At the MACE-MPA-0 (machine-learned potential) level, orthorhombic molybdenum boride (Mo$_5$B$_6$) in Cmmm, No. 65 (biaxially strained by +1.5% in the (001) plane) shows an energy relative to the unstrained cell of 8.543 meV/atom and a mean in-plane stress, positive in tension of 9.055 GPa.
According to PET-OMAD-S (machine-learned potential), orthorhombic strontium tin sulfide (Sr$_2$SnS$_4$) in Ama2, No. 40 (+2% uniaxial deformation along [100]) has an energy relative to the unstrained cell of 1.110 meV/atom and a uniaxial stress, positive in tension of 0.683 GPa.
At the PET-MAD-S 1.6 (machine-learned potential) level, the indium gallium aluminum oxide InGaAl2O6 in #8 (-1% (001) biaxial strain) shows an energy relative to the unstrained cell of 1.076 meV/atom and a mean in-plane stress, positive in tension of -1.732 GPa.
According to DFT-PBE, orthorhombic CBTSe in Ama2, No. 40 (biaxially strained by -0.8% in the (100) plane) has an energy relative to the unstrained cell of 0.624 meV/atom.